DFT results

MS-B86bl gives Au7Al (P-1) (remark: doubtful: it includes the strain energy of another functional's geometry) a formation enthalpy of -0.1 eV per atom.